Compound & Case & Theory & Remark & Decadic logarithm of the uptake rate ratio r(W(110))/r(SiO$_2$) at 150 °C & Decadic logarithm of the uptake rate ratio r(W(110))/r(SiO$_2$) at 250 °C \\
\hline
clean (110) surface of tungsten in comparison with amorphous SiO$_2$ bearing 4.1 OH per square nanometer & initial uptake of triethylaluminium after the inhibitor aniline (100 Pa; a full layer wherever it stays), gas-phase precursor at a pressure of 10 Pa & transition-state theory on optB88-vdW//r2SCAN+rVV10 (no better than guessing on published processes) & r2SCAN+rVV10 missed its lab check on sticking probabilities; first steps on ideal surfaces, not a film's selectivity; one patch of a glass that a learned potential made; the slab has a lower form; this approach missed its lab check on selectivity; uptake on W(110) may be too high & 0.0 & 0.0 \\